Computed values

We ran r2SCAN+rVV10 on SrCu$_2$S$_2$ in P$\bar{3}$m1 and found that its V/N is 18.3 Å3/atom.

We ran PBEsol on VNiP in P4/nmm and found that its calculated density is 6.81 g/cm^3 and its DOS at the Fermi level is 0.60 per eV per atom.

When ScAl2Cr3S8 in R-3m is calculated with r²SCAN, the maximum local magnetic moment is 3.18 Bohr magnetons, the volume magnetization μ$_{0M}$ is 0.47 T, the absolute value of the spin polarization at E$_F$ is 78 % and the magnetic energy difference ΔE = E$_{other}$ − E$_{FM}$ (lowest-energy other order) is 9 meV per magnetic atom.

When Zr$_6$FeAl$_2$ in P$\bar{6}$2m is calculated with PBEsol, the magnetic moment is 0.00 μB/atom.

When Na6Ni3Sn7O20 in P-1 is calculated with r2SCANh, the E$_{form}$ is -1.80 eV atom⁻¹.

When Mg$_3$Hf$_2$Ta$_2$S$_8$ in Cm is calculated with PBEsol, the calculated E$_{gap}$ is 0.24 eV.

When Ba$_3$TiTc$_2$O$_9$ in P6$_3$/mmc is calculated with r²SCAN, the V/N is 13.4 Å3/atom.

We ran r²SCAN on Cs2GeSi in C2/c and found that its V/N is 40.4 Å3/atom.

We ran r²SCAN on matlockite-type BaBrF in P4/nmm and found that its r2SCAN electronic dielectric constant is 3.10.

When Bi$_2$AlI$_5$ in P2$_1$/m is calculated with r2SCAN+rVV10, the calculated density is 5.38 g/cm^3, the energy relative to the most stable decomposition products is 37 meV per atom and the cohesive energy E$_c$ is 2.51 eV atom⁻¹.

We ran HSE06 on GeP$_2$H$_2$ in Fdd2 and found that its calculated minimum vertical gap between the valence and conduction bands is 2.28 eV.

We ran r²SCAN on LuCdAl in P-3m1 and found that its E$_{form}$ is -0.35 eV atom⁻¹.